Task: estimate the HSE06 (partly with r2SCAN force constants) + T-matrix result for silicon vacancies in 4H-SiC [P6$_3$mc, no. 186] (4H, Si(h) site, q = +2) (remark: not checked against measurements; the defect's scattering is probably a little low; a charged defect's resonance can depend on the cell's size; the change in the bonds probably reaches beyond the atoms calculated; from a small supercell, whose images affect the defect strongly; a lower structure may have been missed; this charge state may not be the stable one).
Answer: lowest resonant phonon-scattering frequency, sharp or broad, from the scattering phase shifts 7.6 THz

Q: What does HSE06 (partly with r2SCAN force constants) + T-matrix give for Ni on Mg's site in MgO [Fm-3m] (charge +2) (remark: not checked against measurements; the defect's scattering is probably a little low; a charged defect's resonance can depend on the cell's size)?
A: The lowest resonant phonon-scattering frequency, sharp or broad, from the scattering phase shifts is 11 THz.